Calculated properties

When the reaction F* + H* → HF(g) (recombinative desorption) at the two atoms of one dimer (Ge-F and Sn-H) on otherwise hydrogen-terminated Ge(001) 2x1 surface (surface supercell of 2.56 nm²) is calculated with rev-vdW-DF2//r2SCAN+rVV10 (remark: not checked against measurements), the E_rxn to fully separated products is 1.00 eV, the ΔE(ads. products), pre-desorption reaction energy is 0.82 eV and the desorption energy of the volatile product is 0.18 eV. We ran r2SCAN on a Ga atom (bonded to 4 O; 3.85 Å from the defect) at an O vacancy holding one H (charge +1; as H on metal; the missing O was bonded to 3 In and 1 Ga; nearest metals Ga at 1.9 Å, In at 2.3 Å, In at 2.6 Å, In at 2.7 Å and Ga at 3.6 Å) in amorphous In-Ga oxide (In:Ga = 1:1) (remark: not checked against measurements; a learned potential made the glass; without the cell's charged background, about 0.2 eV higher per unit of positive charge; with the core hole its sign may differ) and found that its Ga 1s binding energy shift in the initial-state approximation, relative to the Ga mean in the pristine film is 0.16 eV and its Ga 1s binding energy shift in the initial-state approximation, relative to the same atom without the defect is 0.01 eV. We ran r2SCAN-D4/SMD//B3LYP-D4 with no outer waters on the aqueous conversion of [Cu(C3H4N2)2(OH)(H2O)2]⁺ (square pyramidal, doublet, ligand bound by 2 ring N, protonated at ring N ×2) to [Cu(C3H3N2)(C3H4N2)(H2O)3]⁺ (square pyramidal, doublet, ligand bound by 2 ring N, protonated at ring N) (balanced by liquid water; ligand, in any protonation state: pyrazole) (remark: not checked against measurements) and found that its standard ΔG at 25 °C is 7.8 kJ mol⁻¹. We ran LAK on r2SCAN geometries on 4H-SiC (P63mc) with Se on 1.56% of the Si sites (7.6×10²⁰ cm⁻³) (periodic array of neutral dopants, site beside 4 C (quasi-cubic), at the undoped r2SCAN lattice, site symmetry 3m, no spin-orbit coupling) (remark: not checked against measurements; another form is close in energy, and other methods may prefer it) and found that its CB velocity ratio (doped/undoped, corrected for zone folding, at the EF expected for 1 e⁻ per dopant) is 0.78, its Bloch spectral weight of the unfolded CB where EF would lie if each dopant donated one electron is 76 %, its Se-projected weight of the conduction band at the EF expected for one electron per dopant is 17 % and its projected weight of the undoped conduction band on the atom to be replaced, at the level one electron per dopant would reach is 1.0 %. We ran r2SCAN molecular dynamics on the Al recoil in AlSb (space group F-43m, cubic) (single 13.1 eV recoil event, 4 Sb nearest neighbours, 144-atom supercell at 0 K, initial velocity ~3° from [111] and 3° from the vector to one of those neighbours, aimed to miss the Sb atom 2.7 Å ahead by 0.1 Å) and found that its distance between the recoiling atom and its original site 36.08 fs into the recoil is 0.28 angstrom, its distance between the recoiling atom and its original site 54.74 fs into the recoil is 1.24 angstrom, its distance between the recoiling atom and its original site 82.19 fs into the recoil is 2.64 angstrom, its distance between the recoiling atom and its original site 120.87 fs into the recoil is 3.79 angstrom, its distance between the recoiling atom and its original site 184.18 fs into the recoil is 4.65 angstrom and its distance between the recoiling atom and its original site 271.84 fs into the recoil is 5.33 angstrom. When the etch step (*Ge)SiH2Cl + H2O(g) → *GeH + SiH2Cl(OH)(g) (H2O breaking the last Si-Ge back bond) on H-covered Ge(111) with one adatom bound to each topmost Ge (in-plane cell area of 1.25 nm²) is calculated with RPBE//r2SCAN+rVV10 (remark: r2SCAN+rVV10 missed its lab check on barriers), the E(TS) − E(adsorbed reactants) is 1.17 eV, the relative TS energy (separated reactants = 0) is 1.20 eV, the energy barrier for the back reaction from the adsorbed product complex is 1.68 eV and the overall barrier height (greatest energy of any state above any preceding one, desorption steps included) is 1.20 eV. When the reaction H2O* + I* → HI* + OH* on Mo(321) precovered with 6.3 I per nm² (A = 1.11 nm²) is calculated with harmonic transition-state theory on rev-vdW-DF2 (remark: this method missed its lab check on clean surfaces' barriers), the log10 k_fwd (s⁻¹ per site, unit coverages) at 200 °C is -2.1, the log10 k_fwd (s⁻¹ per site, unit coverages) at 300 °C is 0.4 and the log10 k_fwd (s⁻¹ per site, unit coverages) at 400 °C is 2.1. When the ligand transfer Cl* + Htfac → tfac* + HCl (tfac = trifluoroacetylacetonate), which hands tfac to a top Mg atom (originally bonded to 5 Cl) on MgCl2(10-14) surface (cell area 1.56 nm²) is calculated with RPBE//r2SCAN+rVV10 (remark: not checked against measurements; includes a rearrangement after desorption), the energy to desorb the gaseous product is -0.24 eV. When the dissociation of adsorbed H2 into 2 adsorbed H on Al-terminated Al3Ti(110) precovered with Al at 17.1 atoms/nm² (A = 1.4 nm²) is calculated with harmonic transition-state theory on RPBE//rev-vdW-DF2 (remark: DFT didn't follow the whole path), the log10 k_fwd (s⁻¹) at 200 °C is -1.3, the log10 k_fwd (s⁻¹) at 300 °C is 0.6, the log10 k_fwd (s⁻¹) at 400 °C is 1.9, the log10 of the reverse rate constant in s⁻¹ at 300 °C, per site at unit coverages is 6.5 and the common logarithm of the reaction probability per molecule striking the surface from the gas at 300 °C is -11.1. We ran one-shot HSE06 on r2SCAN+rVV10 orbitals and geometries on a freestanding (010)-oriented HfO2 thin film 6 cation layers thick, cut from the ferroelectric orthorhombic Pca2_1 phase (polar axis c, 2×1 cell, bare, doped with 1 Al for Hf and 1 interstitial H per 53 Å² cell, dopants in the middle layers) (remark: not checked against measurements; the k-mesh can miss a band edge) and found that its surface ionization energy, face with the higher undoped-film vacuum level is 8.42 eV, its ionization energy of the face with the lower pre-doping vacuum level is 8.94 eV, its EA of the face with the higher vacuum level before doping is 3.52 eV, its EA, face with the lower undoped vacuum level is 4.04 eV and its calculated bandgap energy (counting any surface states) is 4.90 eV. We ran LAK on r2SCAN geometries on a Ga atom (bonded to 4 O; 3.64 Å from the defect) at an O vacancy holding one H (charge +1; as H on metal; the missing O was bonded to 1 In and 2 Ga; nearest metals Ga at 1.9 Å, Ga at 2.1 Å, In at 2.2 Å, Ga at 3.6 Å and Ga at 3.6 Å) in amorphous indium gallium oxide with an atomic In:Ga ratio of 1:5 (remark: such values missed their lab check; a learned potential made the glass) and found that its ⁷¹Ga C_Q is 32.3 MHz. When a surface Ti atom (bonded to 5 N, and to Cl of the adsorbate; 0.1 Å above the adsorbate-free surface's top heavy atom) beside the adsorbed product of the step TaCl5 → TaCl4* + Cl* on bare TiN(100) (coverage 0.86 per nm²) is calculated with r2SCAN ΔSCF on r2SCAN+rVV10 geometries (remark: its lab check passed, but had no case like this; its calibration, in a metal, may not carry over; the product may have lower forms), the Ti 2p3/2 binding energy (referenced to the Fermi level, calibrated to one measured line) is 455.27 eV. We ran PBE0-D3(BJ)//ωB97X-D3(BJ) on the W(CH3)Cl4···Ga(CH3)2Cl product complex formed by gas-phase ligand exchange between WCl5 and Ga(CH3)3 (2S+1 = 2) (remark: not checked against measurements; strong spin-orbit coupling is left out) and found that its enthalpy relative to the separated reactants at 298 K is -127.9 kJ mol⁻¹. When a defect pair of a magnesium substitutional on silicon and a nitrogen substitutional on carbon in 4H-CSi (4H polytype, charge 0, spin 1/2, on the hexagonal site of C and the quasi-cubic site of Si, about C1 symmetry, nucleus: Si with 4 C at 1.85 to 1.88 Å, 1.85 Å from the atom with the most spin, mean of 2 alike) is calculated with r2SCAN on HSE06 geometries (remark: the isotropic part lacks core polarization), the ²⁹Si Fermi contact term is 24.9 MHz and the b(²⁹Si) (A∥ = a + 2b) is -0.66 MHz. When wurtzite AlN with Hf on 6.25% of the cation sites and compensating vacancies on 2.08% of the cation sites ((0001) film at +1% biaxial strain, one quasi-random Al44Hf3N48 cell, uniform polarization reversal through the layered hexagonal structure) is calculated with r2SCAN (remark: the same calculation in r2SCAN+rVV10 missed its lab check; real films switch at far lower fields), the Ec (intrinsic, max. path slope, forward) is 26.3 MV/cm and the theoretical intrinsic coercivity from the steepest slope of the polarization-reversal path, backward is 26.3 MV/cm. When the band of the Hf-O stretch of O bonded to Hf and Mo (mixed with the antisymmetric Hf-N stretch of NH bonded to two Hf and Mo; the higher in wavenumber of 2 such; one mode per cell) at the reacting site after the step N-H* + MoO2Cl2 → N-MoO2Cl* + HCl on aminated monoclinic HfO2(001) bearing 3.8 μ-NH2 and 3.8 μ-OH per nm² (simulation cell of 1.1 nm²) is calculated with PBEsol (remark: not checked against measurements; the product may have lower forms; less sure, as it couples to atoms that were held), the IIR per cell (E ⊥ surface) is 0.0 km/mol. When GaP (F-43m) with Cd replacing 3.12% of the Ga atoms (7.7×10²⁰ cm⁻³) (neutral dopants arranged periodically, fixed undoped r2SCAN cell, without spin-orbit interaction) is calculated with HSE06 on r2SCAN geometries (remark: not checked against measurements), the Fermi energy measured down from the top of the valence band in the dopant-free host with as many holes and a uniform neutralizing background is 0.223 eV. We ran r2SCAN+rVV10 on Ga-substituted Pbca ZrO2 (antipolar orthorhombic), Ga/(all cations) = 6.25%, compensating O vacancy site fraction = 1.56% (epitaxially strained to the (001) plane of the polar phase at +3% biaxial strain, in its own lowest-energy orientation, single Zr30Ga2O63 SQS) and found that its average Bader charge of Ga is 1.98 e, its average Bader charge of Zr is 2.68 e and its average Bader charge of O is -1.34 e. When CH3CHO* on Al/Cu-terminated η2-CuAl(001), Miller indices in the b < c < a setting is calculated with optB88-vdW//rev-vdW-DF2 (remark: the same calculation in rev-vdW-DF2 missed its lab check), the adsorbate binding energy (negative = attractive) is -2.10 eV and the E_form (ref. CH4(g), H2O(g), H2(g)) is 0.39 eV. When the SiH3SiHSiH3–ScSi(010) adsorption system (scandium/silicon surface termination, Miller indices in the c < a < b setting) is calculated with r2SCAN+rVV10//rev-vdW-DF2 (remark: the same calculation in rev-vdW-DF2 missed its lab check), the formation energy w.r.t. SiH4(g) + H2(g) is -1.87 eV. We ran HSE06 on r2SCAN+rVV10 geometries on Ba,Nb-codoped polar orthorhombic HfO2 (Pca2₁) with 3.12% Ba and 6.25% Nb on the cation sites (stress-free cell, one SQS of composition Hf29Nb2BaO64, uniform +P to -P reversal, polar ↔ spacer layers) (remark: not checked against measurements; may be too low, as this method's own top may lie elsewhere; another path to the same state is lower) and found that its energy barrier for polarization reversal is 29.7 meV per formula unit. When a defect pair of a substitutional carbon impurity and iron at an interstitial site in diamond cubic Si (space group Fd-3m, cubic) (total magnetic moment 3 μB for q = +1 and 2 μB for q = 0, metastable configuration at q = +1) is calculated with HSE06 (remark: the pair isn't bound at some charges; such values missed their lab check), the ΔE_rel at q = +1, initial geometry q = 0 is 0.11 eV, the Huang–Rhys S of the final charge state +1 after a vertical transition at the geometry of charge state 0 is 4.4, the effective vibrational quantum ħΩ at charge +1 along the generalized coordinate Q between charge states +1 and 0 is 26 meV, the ΔE_rel at q = 0, initial geometry q = +1 is 0.11 eV, the Huang–Rhys S of the final charge state 0 after a vertical transition at the geometry of charge state +1 is 4.1 and the effective vibrational quantum ħΩ at charge 0 along the generalized coordinate Q between charge states +1 and 0 is 26 meV. When Al-As bond breaking by OH⁻(aq) in AlAs modeled as an AlCl2(H2O)-AsH2 cluster (hydrolysis reaction, 3 additional explicit waters, etchant concentration 1 mol/L) is calculated with PBE0-D3(BJ)/SMD//B3LYP-D4 (remark: this method missed its lab check; in ωB97M-V/SMD it lies below a neighboring minimum, so is no barrier from that side; includes the metal's uptake of water; the metal may hold too few waters), the G(TS2) − G(separated reactants) for H transfer at 25 °C is -68.1 kJ mol⁻¹. We ran HSE06 ΔSCF on r2SCAN+rVV10 geometries on a Cl atom (in Cl5Si2; bonded to Si; one of 5 alike) of the adsorbed product of the step O-H* + Si2Cl6 → O-Si(SiCl3)Cl2* + HCl (SiCl3 = trichlorosilyl) on amorphous Al2O3 with 7.2 OH per nm² (coverage 0.90 per nm²) (remark: its lab check passed, but had no case like this; one small patch, and a learned potential made the glass; the surface is metastable, as it has a lower form; the product may have lower forms) and found that its Cl 2p3/2 binding energy (referenced to the vacuum level of the adsorbate-free surface, calibrated to one measured line) is 205.29 eV. When interstitial H near the HfO2/In-terminated InP(001) interface (1.3 Å into the InP from interface 2, the lower cation-terminated (001) face of InP against HfO2, bonded to 1 O at charge +1, bonded to 1 Hf + 1 In at charge -1) is calculated with HSE06 (remark: one site in one model; this method missed its lab check), the isotropic HFCC (115In) of the atom with the largest spin population, charge state 0 is 2317.9 MHz. When planar-constrained layered-hexagonal Al0.67Sc0.33N:P (P on 2.08% of anion sites) (zero stress, one Al32Sc16PN47 special quasirandom structure (SQS)) is calculated with HSE06 on r2SCAN+rVV10 geometries (remark: not checked against measurements), the ΔE relative to wurtzite is 115.1 meV per formula unit. When CH3OH* dissociation into CH3O* + H* on the Ir(211) surface at an acac coverage of 1.6 nm⁻² (1.82 nm² cell, acac: acetylacetonate) is calculated with optB88-vdW//rev-vdW-DF2 (remark: the same calculation in rev-vdW-DF2 missed its lab check on clean surfaces' barriers; the layer has a lower arrangement that the search missed; the barrier may be too high, as the path starts above the reactants' lowest state; the search may have missed a lower arrangement of the layer), the barrier height from the adsorbed reactant to the transition state is 0.90 eV and the reverse activation barrier from the separately adsorbed products is 1.38 eV. When an O atom (bonded to 1 In and 3 Zn; to 1 In and 2 Zn without the defect; 3.65 Å from the defect) at interstitial H (charge -1; as a hydroxyl; nearest metals Zn at 2.5 Å, In at 2.5 Å, Zn at 2.5 Å, Zn at 2.6 Å and In at 2.7 Å) in amorphous In-Ga-Zn oxide (In:Ga:Zn = 2:1:3) is calculated with LAK on r2SCAN geometries (remark: such values missed their lab check; a learned potential made the glass; it may ionize in a larger cell; metals trap two of the electrons, and in HSE06 such forms are almost never as stable as charge +1), the ¹⁷O quadrupolar coupling constant C_Q is -2.96 MHz. We ran r2SCAN+rVV10 on a ferroelectric Pca2_1 ZrO2(001) film sandwiched between Mo(110) electrodes under short-circuit conditions (8 cation planes thick, bcc Mo strained to fit the film, abrupt single-domain model, polarization counted from cubic fluorite, with 1/2 O removed and 1/2 N added for each outermost cation at its top interface, polarized toward the top interface, at the interface that the polarization points toward) (remark: not checked against measurements; the film reconstructed here) and found that its areal density of contacts between zirconium in the film and molybdenum in the electrode is 27.5 per nm², its minimum Zr(film)–Mo(electrode) interatomic distance d_min is 2.77 angstrom and its mean contact distance between the film's zirconium and the electrode's molybdenum atoms is 3.22 angstrom. When hexagonal 2H-MoS2 (P63/mmc) with Mo sites 4.17% occupied by Ru (7.7×10²⁰ dopants/cm³) (bulk layered crystal, periodic neutral dopants, undoped r2SCAN+rVV10 lattice, site symmetry mm2, no SOC) is calculated with HSE06 on r2SCAN+rVV10 geometries (remark: not checked against measurements), the calculated band gap of the pristine host is 1.489 eV. When HCl/hexagonal La2O3(0001) at 1.7 HCl nm⁻², from the clean surface (cell area 1.20 nm²) is calculated with HSE06//r2SCAN+rVV10, the highest occupied energy level in the top half of the slab with respect to vacuum is -6.61 eV and the LUMO level of the upper half of the slab relative to vacuum is -1.57 eV. When the band of the rock of CH3 bonded to Ru and Si (the 2nd highest in wavenumber of 3 such; one mode per cell) at the reacting site before the step SiMe3* → SiMe2* + Me* (earlier: SiMe3(NMe2) dissociates at its bond to NMe2) on clean Ru(0001) (simulation cell of 1.0 nm²) is calculated with rev-vdW-DF2 (remark: such values missed their lab check in r2SCAN+rVV10), the ν̃_harm is 753 cm⁻¹.